Calculated properties

## Cu [Fm-3m], cleavage fracture along a (111) sheet of H_i defects, H at the cleaved surface after relaxation, H areal density 6.03 nm⁻², i.e. 1 per 3 in-plane primitive cells, uncharged cell, interlayer spacing 2.06 Å at the cut
r²SCAN results
partial charge on hydrogen from Bader analysis: -0.28 e
shortest hydrogen-copper distance: 1.724 angstrom
height of hydrogen relative to the outermost substrate atom: 0.95 angstrom

## gas-phase reaction [InEtCl2]2 → 2 InEtCl2
a collision-limit estimate on ωB97M(2)//PBE0-D3(BJ) results
remark: not checked against measurements
log₁₀ of the upper-bound high-pressure-limit rate coefficient in s⁻¹ at 200 °C: 4.5
log₁₀ of the upper-bound high-pressure-limit rate coefficient in s⁻¹ at 300 °C: 7.2
log₁₀ of the upper-bound high-pressure-limit rate coefficient in s⁻¹ at 400 °C: 9.1

## the reaction Al(CH3)3* + NiCl2* → Al(CH3)3Cl* + NiCl* on Al/Ni-terminated NiAl(110)
RPBE//rev-vdW-DF2 results
remark: close to its periodic image, so may depend on the cell's size; a lower path, on which other bonds change too, may exist; only an estimate, as no saddle converged; further bonds break past the saddle
ΔE‡ from the separately adsorbed reactants: 1.21 eV

## Mo2N [I41/amd], Ti migration by the vacancy mechanism, on Mo's site, paired with a vacancy of Mo
r²SCAN results
remark: not checked against measurements; the host's order may not be its lowest; the perfect host can distort, which makes this less sure; a lower path may be missing; activation energies built on it missed their lab check
activation energy for migration within the (001) plane: 2.64 eV
upper-bound activation energy for migration in three dimensions: 2.68 eV
highest transition-state energy among the impurity hops, referenced to the ground-state impurity–vacancy complex: 2.37 eV